Computed values

r²SCAN predicts that Ga4AgPtY2 (Amm2) has a real part of the relative permittivity at 633 nm of -0.16 and an imaginary part of the dielectric constant at a wavelength of 633 nm of 21.

r²SCAN predicts that BaInGa2Sn (Imm2) has a shear modulus of elasticity of 18.1 GPa, a modulus of elasticity of 48.0 GPa, a Poisson's ratio ν of 0.32, a crystallographic density Dx of 6.29 g/cm^3, a bulk modulus of 45.4 GPa and a universal anisotropy of 3.3.